DFT results

HSE06 hybrid DFT gives MoCr3Al2C2 (space group P3m1) (-0.5% biaxial strain in the (10-10) plane) a N(E) within ~0.2 eV of E$_F$ of 0.324 states/eV per atom, an E$_{strained}$ − E$_{unstrained}$ of 0.843 meV atom⁻¹ and an average of the two in-plane principal stresses (tension taken as positive) of -2.368 GPa.
WC gives tetragonal Ag$_6$CaSn$_2$ (space group P4/mmm) a N(E) within ~0.2 eV of E$_F$ of 0.301 states/eV per atom.
OFR2 predicts that hexagonal Cu$_5$Ta (space group P-62m) has a N(E) within ~0.2 eV of E$_F$ of 0.418 states/eV per atom and an energy per atom referenced to the P4/mmm structure of 23.39 meV atom⁻¹.
r2SCAN meta-GGA predicts that tetragonal Al$_4$Ru$_5$Ta (space group P4/mmm) has a N(E) within ~0.2 eV of E$_F$ of 0.565 states/eV per atom.